Calculated properties

[Ta(C2H3O2)2(OH)3] species in an aqueous medium, distorted pentagonal bipyramidal, singlet, ligand bound by 4 carboxyl O; ligand, in any protonation state: acetate / B3LYP-D4/C-PCM with no outer waters / shortest tantalum–carboxyl oxygen bond length 2.183 Å / max r(Ta–O) for bound carboxyl O 2.247 Å / shortest Ta–OH bond length 1.922 Å / maximum Ta–OH bond distance 1.928 Å